First-principles data

PET-OMat-S (machine-learned potential) run on K2PdF4 (space group I4/mmm), -3% biaxial strain in the (001) plane finished: energy relative to the unstrained cell = 8.733 meV/atom, mean in-plane stress, positive in tension = -2.804 GPa
rev-vdW-DF2 run on Sc2Ge2Te5 (space group P-3m1), -3% uniaxial strain along [1-100] finished: energy relative to the unstrained cell = 5.595 meV/atom, uniaxial stress, positive in tension = -2.074 GPa
PBE+D3(BJ) run on Sb4Se3Te3 (space group Pm), -3% [100] uniaxial strain finished: energy relative to the unstrained cell = 3.082 meV/atom, uniaxial stress, positive in tension = -1.100 GPa
DFT (PBEsol) run on tetragonal perovskite lead titanium oxide, (110)-plane biaxial strain: -1% finished: energy relative to the unstrained cell = 1.836 meV/atom, mean in-plane stress, positive in tension = -2.051 GPa
MACE-MPA-0 (machine-learned potential) run on BaSrRu2O6 (space group Imm2), (001)-plane biaxial strain: +2.4% finished: energy relative to the unstrained cell = 10.50 meV/atom, mean in-plane stress, positive in tension = 5.253 GPa
DFT (PBEsol) run on Cu3In2AlO6 (space group P-3m1), (10-10)-plane biaxial strain: +1%, cell clamped out of plane finished: energy relative to the unstrained cell = 2.769 meV/atom, mean in-plane stress, positive in tension = 3.882 GPa
GFN1-xTB (tight binding) run on Ga3AlP3As (space group Amm2), -1.2% [100] uniaxial strain finished: energy relative to the unstrained cell = 0.967 meV/atom, uniaxial stress, positive in tension = -1.184 GPa
PET-OMAD-S (machine-learned potential) run on Hf3Se5Te, two-dimensional structure, uniaxial strain of -1.6% parallel to the shortest primitive vector finished: energy relative to the unstrained cell = 1.765 meV/atom, uniaxial stress, positive in tension = -0.897 N/m
MEAM (force field) run on MnFeNi (space group I4mm), (001)-plane biaxial strain: +1.5% finished: energy relative to the unstrained cell = 2.539 meV/atom, mean in-plane stress, positive in tension = 2.218 GPa
DFT (PBEsol) run on ScInGa2O6 (space group R3), uniaxially strained by -3.6% along [1-100], zero transverse strain finished: energy relative to the unstrained cell = 15.99 meV/atom, uniaxial stress, positive in tension = -12.88 GPa
PET-OMat-S (machine-learned potential) run on Co4NiSi10 (space group I4/m), -0.75% biaxial strain in the (001) plane finished: energy relative to the unstrained cell = 0.979 meV/atom, mean in-plane stress, positive in tension = -1.611 GPa
Buckingham (force field) run on titanium(IV) oxide (space group P3_121), uniaxially strained by +1.5% along [0001], zero transverse strain finished: energy relative to the unstrained cell = 1.409 meV/atom, uniaxial stress, positive in tension = 1.398 GPa
SevenNet-l3i5 (machine-learned potential) run on potassium hexabromoselenate(IV) (space group Fm-3m), (001)-plane biaxial strain: +2.25%, cell clamped out of plane finished: energy relative to the unstrained cell = 2.500 meV/atom, mean in-plane stress, positive in tension = 0.474 GPa
DFT (PBEsol) run on Cd2ZnS2Se (space group Imm2), (010)-plane biaxial strain: -2.4%, cell clamped out of plane finished: energy relative to the unstrained cell = 13.46 meV/atom, mean in-plane stress, positive in tension = -3.774 GPa
PET-OMAD-S (machine-learned potential) run on Ge3Si5 (space group Cm), +1% [100] uniaxial strain finished: energy relative to the unstrained cell = 0.873 meV/atom, uniaxial stress, positive in tension = 1.345 GPa
DFT (PBEsol) run on AgCu2Ga (space group P4/mmm), (001)-plane biaxial strain: +1% (remark: doubtful) finished: energy relative to the unstrained cell = 0.710 meV/atom